Computed values

rutile SnO2 (space group P42/mnm), Cr on Sn's site, charge +1, spin 1/2, about D2h symmetry, nucleus: Sn with 6 O at 2.04 to 2.12 Å, 3.17 Å from the atom with the most spin, mean of 2 alike
functional: PBEsol on HSE06 geometries
remark: the ground state is unsure; the isotropic part lacks core polarization
isotropic ¹¹⁹Sn hyperfine coupling constant A_iso: -675 MHz
anisotropic part (A∥ − a)/2 of the ¹¹⁹Sn hyperfine interaction: -13.3 MHz